Computed values

Calculations on monoclinic Sr₂AgCuS₄ (C2/m) with PET-OMAD-S (machine-learned potential) yield a formation energy of -1.0 eV/atom.
Calculations on fct iron platinum (+2% [100] uniaxial strain) with MEAM (force field) yield a minimum optical phonon frequency ω_min at the Γ point (imaginary modes negative) of 176.8 cm-1.